Computed values

* short-circuited TaN(111)/Hf<sub>0.5</sub>Zr<sub>0.5</sub>O<sub>2</sub>(001)/TaN(111) capacitor with a polar Pca2_1 film and Ta-terminated electrodes, 8 cation planes thick, ordered alloy, rock-salt TaN strained to fit the film, abrupt single-domain model, polarization counted from cubic fluorite, with 1/2 N added for each outermost cation at its top interface, polarized toward the top interface: PBEsol with a finer k-mesh on r²SCAN+rVV10 geometries (remark: not checked against measurements; an electrode reconstructed; the film became distorted at an interface; an electrode reconstructed in the reference capacitor; includes any change in the interface's reconstruction) formation energy with respect to the stoichiometric interface and N<sub>2</sub> at 0 K, without corrections -3.05 eV per N added
* a shorted capacitor of polar (Pca21) ZrO2 (001) between Mo(110) electrodes, 8 cation planes thick, bcc Mo strained to fit the film, abrupt single-domain model, polarization counted from cubic fluorite, with 1/2 N added for each outermost cation at its top interface, polarized away from the top interface: r²SCAN+rVV10 (remark: not checked against measurements; includes any change in the interface's reconstruction) formation energy with respect to the stoichiometric interface and N<sub>2</sub> at 0 K, without corrections -2.05 eV per N added